Computed values

Q: What does PBEsol on rescaled r²SCAN geometries give for decohesion at a (100) layer of palladium atoms substituting for molybdenum in Mo (Im-3m) (Γ_Pd = 2.52 nm⁻² (1 per 4 primitive 2D cells), cell charge q = 0, cleaved between atomic planes spaced by 1.58 Å) (remark: not checked against measurements; may be of another magnetic state)?
A: The change in unrelaxed cleavage energy per Pd atom with respect to the pristine crystal is -2.35 eV, the σ_max of the rigid traction–separation curve (estimated at the r²SCAN peak position) is 37.3 GPa and the relative change in peak traction compared with the pure crystal, estimated at the r2SCAN peak opening is -11.5 %.

Q: What does RPBE on rescaled r²SCAN geometries give for decohesion at a (111) layer of palladium atoms substituting for rhodium in Rh (Fm-3m) (Γ_Pd = 4.0 nm⁻² (1 per 4 primitive 2D cells), cell charge q = 0, cleaved between atomic planes spaced by 2.19 Å) (remark: not checked against measurements; may be of another magnetic state)?
A: The change in unrelaxed cleavage energy per Pd atom with respect to the pristine crystal is -0.41 eV, the σ_max of the rigid traction–separation curve (estimated at the r²SCAN peak position) is 27.7 GPa and the relative change in peak traction compared with the pure crystal, estimated at the r2SCAN peak opening is -7.1 %.